With r2SCAN+rVV10, we obtain for Sn5 cluster on H-terminated Si(111) (one H per top Si atom) (lowest form found, unreacted with the surface) (remark: this method missed its lab check; the intact adatom is only metastable; rests on an intact structure that is metastable against reacting with the surface) an island binding energy per atom with respect to well-separated adatoms (> 0 if bound) of 1.77 eV and a dissociation energy for loss of one atom as an isolated adatom of 2.46 eV.

Calculations on the clean AlN(10-10) surface with an adsorbed Mg_3 cluster (lowest form found, unreacted with the surface) with DFT (PBEsol) (remark: the same calculation in r2SCAN+rVV10 missed its lab check) yield an island binding energy per atom with respect to well-separated adatoms (> 0 if bound) of 0.02 eV, an excess energy per atom relative to the bulk metal of 0.26 eV and an average energy per atom needed to remove all atoms of the cluster from the surface to vacuum as free atoms of 1.46 eV.